Calculated properties

1. Pnma Ni2Si(001) on Cmc21 Mg2PN3(100): r2SCAN+rVV10 with HSE06 band edges (remark: this method failed a lab check: a barrier's change between two metals on one substrate) n-type SBH 3.12 eV, p-type SBH 2.03 eV
2. Sb (0001) on a zinc-blende BN (110) substrate: r2SCAN+rVV10 (remark: this method failed a lab check: work of separation) W_sep 0.278 J/m²
3. P63/mmc Zr(10-10) on Pbca HfO2(010), fit 3: r2SCAN+rVV10 with HSE06 band edges (remark: this method failed a lab check: a barrier's change between two metals on one substrate) n-type SBH 1.21 eV, p-type SBH 4.80 eV
4. Y3Si5/SiGe (110) Schottky junction: DFT (r2SCAN) interfacial energy 0.521 J/m²
5. P63/mmc Mg(0001) on Fm-3m BaS(100): r2SCAN+rVV10 shortest interatomic distance across the interface 2.61 angstrom, interfacial dipole energy 1.51 eV
6. TiNiSn (100) on top of Sr2In2O5 (100): r2SCAN+rVV10 with HSE06 band edges valence band offset (film relative to the substrate) 1.14 eV, conduction band offset (film relative to the substrate) -0.564 eV
7. cubic ZnS (100) on top of Tb2O2Te (102), coincidence cell 2: r2SCAN+rVV10 with HSE06 band edges (remark: 4f levels left out) valence band offset (film relative to the substrate) -1.30 eV, conduction band offset (film relative to the substrate) 0.342 eV
8. cementite (Fe3C) (Pnma): DFT (r2SCAN) maximum local magnetic moment 2.45 μB, net magnetization 2.11 T, spin polarization ratio at the Fermi energy (absolute value) 42 %, energy advantage of parallel spin alignment over the best alternative arrangement 130 meV per magnetic atom [observed: saturation magnetisation = 1.5 T]
9. P63/mmc Mg(0001) on R-3m RbDyS2(0001), fit 2: r2SCAN+rVV10 shortest interatomic distance across the interface 3.96 angstrom, interfacial dipole energy 2.01 eV
10. Sr2B2O5 (001) on a t-ZrO2 (001) substrate, coincidence cell 2: r2SCAN+rVV10 W_sep 1.13 J/m², shortest interatomic distance across the interface 2.21 angstrom, interfacial dipole energy -2.76 eV
11. Ag (110) on a Na2S (110) substrate, coincidence cell 3: r2SCAN+rVV10 (remark: this method failed a lab check: work of separation) W_sep 0.738 J/m²
12. Fm-3m Pt(110) on Pnma LaRhO3(100): r2SCAN+rVV10 with HSE06 band edges (remark: this method failed a lab check: a barrier's change between two metals on one substrate) n-type SBH 1.17 eV, p-type SBH 0.972 eV
13. Fm-3m ZrN(100) on Fm-3m Rb2SnCl6(100): r2SCAN+rVV10 (remark: this method failed a lab check: work of separation) W_sep 0.402 J/m²
14. HgCdTe2 (001) [zincblende (100)] on top of Ca4Bi2O (001): r2SCAN+rVV10 with HSE06 band edges valence band offset (film relative to the substrate) -0.653 eV, conduction band offset (film relative to the substrate) -1.14 eV
15. TmIn3 (100) on a LiAlSi (110) substrate: r2SCAN+rVV10 shortest interatomic distance across the interface 2.73 angstrom, interfacial dipole energy -0.0648 eV
16. BeTe (110) on top of SnO (001): r2SCAN+rVV10 with HSE06 band edges valence band offset (film relative to the substrate) -0.139 eV, conduction band offset (film relative to the substrate) 2.00 eV